DFT results

[r2SCAN+rVV10] bare NiSi(010), in the setting Pnma, whose b is the shortest axis, Co atom (bonded to 4 C and Co) of intact adsorbed dicobalt hexacarbonyl tert-butylacetylene, coverage 0.44 per nm² (remark: the thin slab distorts; the surface is metastable, as it has a lower form; partly dissociated, with a bond stretched by over 18%; a bond of the surface opens): shortest Co–C bond length = 1.74 angstrom, Co-C bond length (max) = 2.03 angstrom, d(Co–Co) = 2.61 angstrom, height above the topmost non-hydrogen atom of the adsorbate-free surface = 2.5 angstrom